DFT results

At the BEEF-vdW level, the Co-Cu-Ag-Al compound Co6CuAg2Al6 in Fmmm, No. 69 (remark: doubtful: it includes the strain energy of another functional's geometry) shows a formation energy referenced to the I4/mmm phases of Co2CuAl2 and Co2AgAl2 of 13.25 meV/atom.